crystal; space group; system; theory; result
Rb₂KIrF₆; Fm3̄m; -; DFT-r2SCAN; V/N 18.0 Å³ per atom
Fr₆H₂BrCl₃; Cm; +3% biaxial strain in the (100) plane; DFT-PBEsol; "minimum optical phonon frequency ω_min at the Γ point (imaginary modes negative) 21.70 cm^-1; average electronic part of the relative permittivity 2.857; static refractive index n(0) averaged over directions 1.690"